Formula; Functional; Remark; Result
P-3m1 TiTe2(0001) on P-6m2 ZrTe(11-20); r²SCAN+rVV10; -; "work of separation W_sep 0.899 J/m2; shortest interfacial contact distance 3.07 Å; contact potential difference (CPD) 1.37 eV"
I-42d AgAlSe2(101) on F-43m GaSb(110); r²SCAN+rVV10; -; "work of separation W_sep 0.508 J/m2; shortest interfacial contact distance 2.52 Å; potential step due to the interface dipole 0.396 eV"
La2BiO2 (101) [I4/mmm] grown on TaIr3 (100) [Pm-3m]; r²SCAN+rVV10; -; "work of separation W_sep 2.65 J/m2; shortest interfacial contact distance 1.99 Å; contact potential difference (CPD) -1.87 eV"
ZnSiO3 (110) [C2/c] grown on Ga2O3 (10-11) [R-3c]; r²SCAN+rVV10; -; "work of separation W_sep 1.08 J/m2; shortest interfacial contact distance 1.88 Å; potential step due to the interface dipole 0.0639 eV"
MoP (10-10) [P-6m2] grown on C (100) [Fd-3m]; r²SCAN+rVV10; this method failed a lab check: work of separation; work of separation W_sep 2.48 J/m2
CaCN2 (11-20) [R-3m] grown on Rb2O (110) [Fm-3m], lattice match 3; r²SCAN+rVV10; -; "work of separation W_sep 1.09 J/m2; shortest interfacial contact distance 2.13 Å; potential step due to the interface dipole 1.41 eV"
Si3N4 (10-10) [P31c] grown on Ba2NF (10-14) [R-3m]; r²SCAN+rVV10; -; "work of separation W_sep 2.35 J/m2; shortest interfacial contact distance 1.65 Å; potential step due to the interface dipole 2.35 eV"
P6/mmm HfB2(10-11) on I-42d AgInS2(101); r²SCAN+rVV10; this method failed a lab check: work of separation; work of separation W_sep 1.74 J/m2
Cu(001) on Ti-ended Ti2AlN(0001) (211 MAX structure); r²SCAN+rVV10; -; "work of separation W_sep 4.54 J/m2; work of adhesion (limited to the metal's work of cohesion) 4.04 J/m2; wetting angle θ 0 °; interfacial separation 2.12 Å"
HfC (100) [Fm-3m] grown on TaN (100) [Fm-3m]; r²SCAN+rVV10; -; "work of separation W_sep 1.88 J/m2; shortest interfacial contact distance 2.04 Å; contact potential difference (CPD) 1.12 eV"
Th (100) [Fm-3m] grown on W (100) [Im-3m]; r²SCAN+rVV10; -; "work of separation W_sep 4.31 J/m2; shortest interfacial contact distance 2.85 Å; contact potential difference (CPD) -0.786 eV"
Pnma Sb2S3(100) on F-43m SiGe(110); r²SCAN+rVV10; -; "work of separation W_sep 0.983 J/m2; shortest interfacial contact distance 2.17 Å; potential step due to the interface dipole -0.602 eV"
HfMo2 (100) [Fd-3m] grown on Mn2Au (001) [I4/mmm]; r²SCAN+rVV10; -; "work of separation W_sep 3.78 J/m2; shortest interfacial contact distance 2.45 Å; contact potential difference (CPD) -0.141 eV"
CdAs2O6 (10-10) [P-31m] grown on Rb2PbCl6 (100) [Fm-3m]; r²SCAN+rVV10; -; "work of separation W_sep 0.236 J/m2; shortest interfacial contact distance 2.95 Å; potential step due to the interface dipole 1.27 eV"
Rh (111) in contact with Sc2O3 (110) (bixbyite structure); r²SCAN+rVV10; this method failed a lab check: a work of adhesion's change between two substrates; "work of separation W_sep 1.57 J/m2; work of adhesion (limited to the metal's work of cohesion) 1.57 J/m2; wetting angle θ 114 °"
TaB2 (0001) [P6/mmm] grown on Zr2Si (101) [I4/mcm]; r²SCAN+rVV10; -; "work of separation W_sep 4.09 J/m2; shortest interfacial contact distance 2.63 Å; contact potential difference (CPD) 1.60 eV"
Pm (0001) [P6_3/mmc] grown on Mo (110) [Im-3m]; r²SCAN+rVV10; -; "work of separation W_sep 3.33 J/m2; shortest interfacial contact distance 2.82 Å; contact potential difference (CPD) -1.30 eV"
Ti5Se4 (110) [I4/m] grown on TiN (100) [Fm-3m]; r²SCAN+rVV10; -; "work of separation W_sep 1.05 J/m2; shortest interfacial contact distance 2.15 Å; contact potential difference (CPD) 0.677 eV"
V3B2 (100) [P4/mbm] grown on Ga2O3 (100) [C2/m]; r²SCAN+rVV10; this method failed a lab check: work of separation; work of separation W_sep 2.65 J/m2
Au (111) in contact with LaScO3 (100) (orthorhombic perovskite structure); r²SCAN+rVV10; this method failed a lab check: a work of adhesion's change between two substrates; "work of separation W_sep 0.930 J/m2; work of adhesion (limited to the metal's work of cohesion) 0.932 J/m2; wetting angle θ 104 °"
BaTiO3 (110) [P4mm] grown on B (11-20) [R-3m]; r²SCAN+rVV10; -; "work of separation W_sep 1.87 J/m2; shortest interfacial contact distance 1.42 Å; potential step due to the interface dipole -1.06 eV"
Pt (111) [Fm-3m] grown on InGaN2 (010) [Pmc2_1] [wurtzite (10-10)]; r²SCAN+rVV10; this method failed a lab check: work of separation; work of separation W_sep 2.74 J/m2
Nb3Au (111) [Pm-3n] grown on Ba2Bi2O5 (100) [P2_1/c]; r²SCAN+rVV10; this method failed a lab check: work of separation; work of separation W_sep 2.86 J/m2
Mg (0001) [P6_3/mmc] grown on LiO (0001) [P6_3/mmc]; r²SCAN+rVV10; this method failed a lab check: work of separation; work of separation W_sep 9.65 J/m2
Mo2C (010) [Pbcn] grown on Na2S (111) [Fm-3m]; r²SCAN+rVV10; this method failed a lab check: work of separation; work of separation W_sep 0.957 J/m2
TiSb2 (110) [I4/mcm] grown on CaAg (010) [Cmcm]; r²SCAN+rVV10; -; "work of separation W_sep 1.63 J/m2; shortest interfacial contact distance 2.96 Å; contact potential difference (CPD) 2.12 eV"
Fd-3m Si(110) on Cmce LaOS(201); r²SCAN+rVV10; -; "work of separation W_sep 1.60 J/m2; shortest interfacial contact distance 1.65 Å; potential step due to the interface dipole 1.10 eV"
GeSe (100) [Pnma] grown on HfS2 (0001) [P-3m1]; r²SCAN+rVV10; -; "work of separation W_sep 0.318 J/m2; shortest interfacial contact distance 3.25 Å; potential step due to the interface dipole -0.555 eV"
MoTe2 (0001) [P6_3/mmc] grown on GaSb (110) [F-43m]; r²SCAN+rVV10; -; "work of separation W_sep 0.238 J/m2; shortest interfacial contact distance 3.74 Å; potential step due to the interface dipole 0.00920 eV"
Ir3Ge7 (110) [Im-3m] grown on CdS (110) [F-43m]; r²SCAN+rVV10; this method failed a lab check: work of separation; work of separation W_sep 1.19 J/m2
Pm-3m Ca3SnO(100) on P63/mmc BaNiO3(11-20); r²SCAN+rVV10; -; "work of separation W_sep 1.53 J/m2; shortest interfacial contact distance 2.30 Å; potential step due to the interface dipole -2.32 eV"
PtF4 (010) [Fdd2] grown on Si (100) [Fd-3m], lattice match 2; r²SCAN+rVV10; -; "work of separation W_sep 3.94 J/m2; shortest interfacial contact distance 1.59 Å; potential step due to the interface dipole 4.08 eV"